Computed values

## benzene adsorbed on TiN(111), with a full layer of O in the places of the next N, non-dissociative adsorption, θ = 1.08 nm⁻²
r2SCAN+rVV10 results
remark: an idealized termination
minimum nonbonded C(ads)···Ti(surf) distance: 3.77 Å